First-principles data

CaPd2Sn (P4/mmm, tetragonal) by DFT-PBEsol => K0 99 GPa
Ca3GeO5 (P-43m, cubic) by HSE12 => K0 105 GPa
Lu2AsTe (R3m, rhombohedral) by SevenNet-0 (machine-learned potential) => K0 69 GPa
lead telluride (PbTe) (P63/mmc, hexagonal) by DFT-r2SCAN => K0 41 GPa [experiment: PbTe (cubic, Fm-3m): bulk modulus 41 GPa (polycrystal, 293 K)]
NiAs-type IrSn (P63/mmc) by PET-OMAD-S (machine-learned potential) => K0 165 GPa
NiAuTe (P4/nmm, tetragonal) by MACE-MPA-0 (machine-learned potential) => K0 73 GPa
Pt3Au2 (R-3m) by DFT-HSE06 => K0 217 GPa
CaLaPdAg (F-43m) by DFT-HSE06 => K0 54 GPa
CaCu2GeS4 (I222, orthorhombic) by PET-OMat-S (machine-learned potential) => K0 55 GPa
PtAg4Sn (C2/m, monoclinic) by DFT-PBEsol => K0 129 GPa
CaCuAsN (P4/nmm) by PET-OMat-S (machine-learned potential) => K0 85 GPa
Au2GeSe3 (Cc, monoclinic) by DFT-PBEsol => K0 29 GPa
NbTiFe (Imma, orthorhombic) by MACE-MPA-0 (machine-learned potential) (remark: doubtful: it relaxed to a cell whose proportions differ from the given one's by over 8%) => K0 170 GPa
YTi2Rh3 (P4/mmm) by DFT-HSE06 => K0 167 GPa
Cd6S5Se (P31m) by DFT-PBEsol => K0 60 GPa
LaYSbO2 (I4mm, tetragonal) by DFT-PBEsol => K0 73 GPa